Task: estimate the transition-state theory on optB88-vdW//r2SCAN+rVV10 result for the reaction MoCl5 → MoCl4* + Cl* at a full inhibitor layer of octylphosphonic acid (bound by OctPO3H2 → PC8H18O3* + ½ H2; 5.0 per nm²), less one molecule per cell, on clean TiN(100) (lateral cell area 1.78 nm², under 10 Pa of gas) (remark: not checked against measurements; an unconfirmed saddle; each molecule is taken to wait as the bound ion; the adsorbed precursor is ionized, so this holds only at about one per cell; with estimated vibrations).
Answer: Arrhenius E_a of the reaction from the adsorbed state at 400 °C 0.57 eV, log10 of the rate constant from the adsorbed state in s⁻¹ at 400 °C 6.5 and log10 of the forward turnover frequency in s⁻¹ at 400 °C, neglecting the reverse reaction 4.0

Q: What does transition-state theory on rev-vdW-DF2//r2SCAN+rVV10 give for the reaction [C4H9S]* + CoCp(CO)2 → [C4H9S]Co(C5H5)(CO)* + CO (CoCp(CO)2 = dicarbonyl(cyclopentadienyl)cobalt) at a full inhibitor layer of butanethiol (bound by BuSH → C4H9S* + ½ H2; 6.1 per nm²), less one molecule per cell, on Cu (111), bare (lateral cell area 1.48 nm², under 10 Pa of gas) (remark: not checked against measurements; the top may be a constrained point on the way into the layer; with estimated vibrations)?
A: The Arrhenius E_a of the reaction from the adsorbed state at 250 °C is 2.19 eV, the log10 of the rate constant from the adsorbed state in s⁻¹ at 250 °C is -8.5, the log10 of the backward rate constant (s⁻¹) at 250 °C is 11.4 and the lg of the reactive collision probability at the surface at 250 °C is -22.8.

Task: estimate the transition-state theory on r2SCAN+rVV10 result for the reaction Mo(PhEt)2 → Mo(PhEt)* + PhEt (Mo(PhEt)2 = bis(ethylbenzene)molybdenum) on α-cristobalite SiO2(101) surface with 4.9 Cl atoms per nm² (lateral cell area 1.63 nm², under 10 Pa of gas) (remark: this method missed its lab check on sticking probabilities; a higher saddle may lie on the way; a lower path may exist; an upper limit).
Answer: Arrhenius E_a of the reaction from the adsorbed state at 250 °C 2.57 eV, log10(A / s⁻¹) for the reaction from the adsorbed state at 250 °C 13.5, log10 of the rate constant from the adsorbed state in s⁻¹ at 250 °C -11.2 and lg of the reactive collision probability at the surface at 250 °C -24.1

Q: What does transition-state theory on r2SCAN+rVV10 give for the reaction HfCpCl3 → C5H4Cl3Hf* + H* (by C-H scission; HfCpCl3 = trichloro(cyclopentadienyl)hafnium) at a full inhibitor layer of aniline (bound by aniline → C6H6N* + ½ H2; 2.7 per nm²) on bare W(110) (1.48 nm² cell, gas at 10 Pa) (remark: not checked against measurements; with estimated vibrations)?
A: The Arrhenius E_a of the reaction from the adsorbed state at 250 °C is 1.38 eV, the log10(A / s⁻¹) for the reaction from the adsorbed state at 250 °C is 12.2, the log10 of the rate constant from the adsorbed state in s⁻¹ at 250 °C is -1.1, the log10 of the backward rate constant (s⁻¹) at 250 °C is 4.8 and the lg of the reactive collision probability at the surface at 250 °C is -12.5.